First-principles data

Compound & Space group & Method & Number of 5p electrons per barium atom in filled states & Ba 5p-band center vs. E$_{F}$ (occupied states) [eV] & Number of 6s electrons per bismuth atom in filled states & Bi 6s-band center vs. E$_{F}$ (occupied states) [eV] & Number of 6p electrons per bismuth atom in filled states & Bi 6p-band center vs. E$_{F}$ (occupied states) [eV] \\
\hline
Bi$_{9}$Ba$_{11}$O$_{30}$ & P-1 & r2SCAN meta-GGA & 5.9 & -11.78 & 1.3 & -9.03 & 1.2 & -4.58 \\